{"compound": "bare Co(0001)", "system": "Cl atom (in Cl4W; bonded to W) of the adsorbed product of the step WCl5 → WCl4* + Cl*, coverage 1.19 per nm²", "method": "PBEsol ΔSCF on r²SCAN+rVV10 geometries", "remark": "its lab check passed, but had no case like this; the program warned about the relaxation's electronic state; the product may have lower forms", "core-level Cl 2p3/2 binding energy (from the Fermi level, calibrated to one measured line) [eV]": 198.29}
{"compound": "clean Pt(111)", "system": "O atom (bonded to H and C, and to Pt of the surface) of intact adsorbed MeOH, coverage 0.94 per nm²", "method": "RPBE ΔSCF on r²SCAN+rVV10 geometries", "core-level O 1s binding energy (from the Fermi level, calibrated to one measured line) [eV]": 532.55}
{"compound": "(100) face of germanium in the 2×1 reconstruction, with each dimer passivated by one OH and one H and OH confined to one side of the row", "system": "etch step (*Ge)2(*GeH)Ge(OH) + HF(g) + H2O(g) → (*Ge)(*GeH)GeF(OH) + *GeH + H2O(g) (HF breaking the Ge-Ge back bond, with H2O as the proton's relay), at the Ge that starts bonded to O at 1.80, Ge at 2.44, Ge at 2.45 and Ge at 2.52 Å, whose 2.44 Å bond breaks, 1.28 nm² cell", "method": "HSE06-D3(BJ)//r²SCAN+rVV10", "remark": "its k-points omit Γ, so the gap may be too wide", "theoretical gap of the thin slab with its surface states (before the step) [eV]": 1.77, "highest occupied level of the slab (before the step, relative to vacuum) [eV]": -5.31, "lowest unoccupied level of the slab (before the step, relative to vacuum) [eV]": -3.54, "theoretical gap of the thin slab with its surface states (at the transition state) [eV]": 1.64, "theoretical gap of the thin slab with its surface states (after the step, with any gaseous product gone) [eV]": 1.79, "highest occupied level of the slab (after the step, with any gaseous product gone, relative to vacuum) [eV]": -5.67}
{"compound": "TiAl3", "space_group": "I4/mmm", "system": "Nb on Ti's site, rich limits set by the pure elements or spontaneous vacancies, ignoring other compounds", "method": "optB86b-vdW on r²SCAN geometries", "remark": "not checked against measurements", "solution energy (Ti-rich, Nb from bulk Nb) [eV]": -0.08, "solution energy (Al-rich, Nb from bulk Nb) [eV]": -1.69}
{"compound": "monoclinic HfO₂(-111) ALD starting surface with 2.3 terminal hydroxyls and 2.3 bridging hydroxyls (OH) per nm²", "system": "reaction O-H* + MoCl5 → O-MoCl4* + HCl (first ligand exchange), 1.31 nm² cell", "method": "HSE06-D3(BJ)//r²SCAN+rVV10", "remark": "not checked against measurements; other bonds change too", "adsorption energy before reaction (negative if bound) [eV]": -3.28}
{"compound": "ZnO (zinc monoxide)", "system": "vanadium substituting for Zn, in its lowest form at each charge", "method": "HSE06", "remark": "not checked against measurements", "change in formation energy at a hydrostatic volume change of -1.5% (charge +3, Fermi level at the valence band top) [meV]": 202, "change in formation energy at a hydrostatic volume change of +1.5% (charge +3, Fermi level at the valence band top) [meV]": -207, "change in formation energy at -2% biaxial strain in the (001) plane (charge +3, Fermi level at the valence band top) [meV]": 368, "change in formation energy at +2% biaxial strain in the (001) plane (charge +3, Fermi level at the valence band top) [meV]": -431, "change in formation energy at -1% strain under uniaxial stress along [100] in the most favourable orientation (charge +3, Fermi level at the valence band top) [meV]": 104, "change in formation energy at +1% strain under uniaxial stress along [100] in the most favourable orientation (charge +3, Fermi level at the valence band top) [meV]": -7}
{"compound": "OH-terminated α-cristobalite SiO₂(101), 4.9 single SiOH/nm²", "system": "reaction O-SbCl2* + Te(SiMe3)2 → O-SbCl(Te(SiMe3))* + SiMe3Cl (ligand swap with a co-reactant; following O-H* + SbCl3 → O-SbCl2* + HCl; the grafted Sb is bonded to one O of the surface), 1.63 nm² cell", "method": "r²SCAN+rVV10", "remark": "not checked against measurements", "activation barrier (from the adsorbed state) [eV]": 0.92, "transition-state energy (relative to the separated reactants) [eV]": -0.09, "reverse barrier (from the adsorbed products) [eV]": 1.08, "overall barrier (largest rise from any state to a later one, desorption included) [eV]": 0.92}
{"compound": "C on O's site near the interface of amorphous Al2O3 on amorphous InGaZnO4", "system": "6.9 Å into the amorphous InGaZnO4 from interface 1", "method": "r²SCAN", "remark": "one site in one model; one charge is only metastable; includes a wider rearrangement of the stack; an unsure charge correction; the same calculation in HSE06 missed its lab check", "transition level above valence band of amorphous InGaZnO4 (+6/+5) [eV]": 3.58}
{"compound": "wurtzite GaN", "space_group": "P63mc", "system": "Mg on Ga's site next to Zn on Ga's site, charge -1, spin 1/2, about C1 symmetry, nucleus: Zn with 4 N at 1.99 to 2.06 Å, part of the defect, 2.06 Å from the atom with the most spin", "method": "PBEsol on HSE06 geometries", "remark": "the isotropic part lacks core polarization", "isotropic ⁶⁷Zn hyperfine coupling a [MHz]": -19.3, "axial ⁶⁷Zn hyperfine coupling b (A∥ = a + 2b) [MHz]": 5.24}
{"compound": "atomic iodine adsorbed on the Si-terminated (10-12) surface of NbSi₂ with 6.5 preadsorbed bromine atoms per nm²", "system": "1.53 nm² cell", "method": "rev-vdW-DF2", "remark": "the surface itself rearranges", "net Bader charge on the adsorbate [e]": -0.36, "work function change on adsorption [eV]": 0.10, "highest harmonic wavenumber of the adsorbate [cm-1]": 126}
{"compound": "W", "space_group": "Im-3m", "system": "(301) surface, unreconstructed, vicinal to (100)", "experimental value": "W (Im-3m): work function = 4.54 eV (filament)", "method": "RPBE on rescaled PBEsol geometries", "remark": "not checked against measurements", "work function [eV]": 3.94}
{"compound": "bare GaAs (110) substrate", "system": "surface As atom (bonded to 2 Ga and As; 1.0 Å above the adsorbate-free surface's top heavy atom) beside reacted N2O (split into N2 (with no bond to the surface) and O (on Ga)), coverage 0.74 per nm²", "method": "r²SCAN+rVV10", "remark": "other products may be lower", "bond length As-Ga [Å]": 2.58, "bond length As-As [Å]": 2.64}
{"compound": "AlN (P63mc) with C on 2.78% of the Al sites (1.3×10²¹ cm⁻³)", "system": "periodic array of neutral dopants, at the undoped r2SCAN lattice, site symmetry m, no spin-orbit coupling", "method": "LAK on r²SCAN geometries", "remark": "not checked against measurements; the conduction band edge is ill-defined", "shift on doping of the lowest level into which the conduction band edge splits (minority spin) [eV]": -0.303, "spectral weight of the lowest level into which the conduction band edge splits (minority spin) [%]": 31, "shift on doping of the second-lowest level into which the conduction band edge splits (minority spin) [eV]": -0.070, "spectral weight of the second-lowest level into which the conduction band edge splits (minority spin) [%]": 54, "shift on doping of the third-lowest level into which the conduction band edge splits (minority spin) [eV]": 0.806, "spectral weight of the third-lowest level into which the conduction band edge splits (minority spin) [%]": 10}
{"compound": "SiH₂I₂* → SiH₂I* + I* on Si-terminated C54-TiSi₂(111) with preadsorbed N(CH₃)₂ at 3.7 nm⁻²", "system": "1.36 nm² cell", "method": "RPBE//rev-vdW-DF2", "remark": "not checked against measurements; it may split as it lands", "reaction energy (each species adsorbed separately) [eV]": 0.66}
{"compound": "isolated slab with 8 metal-atom layers built from bulk antipolar Pbca ZrO₂ in the (210) orientation", "system": "indexed on a 10.1 × 5.3 × 5.1 Å cell, with 3 H2O taken up on each face per 74 Å² cell", "method": "one-shot HSE06 on r²SCAN+rVV10 orbitals and geometries", "remark": "not checked against measurements; sensitive to the arrangement of H; the k-mesh can miss a band edge", "ionisation energy (mean of both faces) [eV]": 7.06, "electron affinity (mean of both faces) [eV]": 1.73, "theoretical band gap (counting any surface states) [eV]": 5.33}
{"compound": "Re (rhenium)", "space_group": "P6₃/mmc", "system": "isolated 1.9 nm thick (10-11) slab, 18 atomic layers, both faces Re-terminated and cut 0.35 Å above the next layer, 300 K, current along [1-210], by projection on atomic spheres", "method": "r²SCAN", "share of the ballistic conductance (layer 1 from the top) [%]": 8.3, "share of the ballistic conductance (layer 2 from the top) [%]": 9.8, "share of the ballistic conductance (layer 3 from the top) [%]": 4.3, "share of the ballistic conductance (layer 4 from the top) [%]": 4.3, "share of the ballistic conductance (layer 5 from the top) [%]": 4.3, "share of the ballistic conductance (layer 6 from the top) [%]": 5.0}